{"compound": "MoP", "space_group": "P-6m2, no. 187", "system": "vacancy-assisted Ir migration, P-substitutional, in a pair with V_P, rich limits at Δμi = 0 or zero vacancy formation energy, whichever is reached first, without other compounds", "method": "r2SCAN", "remark": "this method missed its lab check; an upper bound; diffusion in real samples may be far faster", "Mo-rich activation energy for diffusion via equilibrium vacancies [eV]": 3.21, "P-rich activation energy for diffusion via equilibrium vacancies [eV]": 4.63}
{"compound": "TaSi2", "space_group": "P6222", "system": "interstitial H, most stable site, H next to 2 Si and 2 Ta", "method": "r2SCAN", "remark": "rough, from a coarse k-mesh", "relaxation volume ΔV_rel [Å³]": 2.5}
{"compound": "cubic O3Y2", "system": "Vac_{O}-Zr_{Y}, charge 0, spin 1/2, on the Y site with 6 O at a mean 2.28 Å, about C1 symmetry, nucleus: O with 4 Y at 2.26 to 2.31 Å, 5.73 Å from the atom with the most spin", "method": "HSE06", "p-orbital spin population in the atom's PAW sphere [electrons]": 0.006}
{"compound": "RuSi", "space_group": "Pm-3m", "system": "Li on Ru's site, rich limits set by the pure elements or spontaneous vacancies, ignoring other compounds", "method": "optB86b-vdW on r2SCAN geometries", "remark": "not checked against measurements", "solution energy of Li under Ru-rich conditions, relative to bulk Li [eV]": 1.01, "solution energy of Li under Si-rich conditions, relative to bulk Li [eV]": 0.41}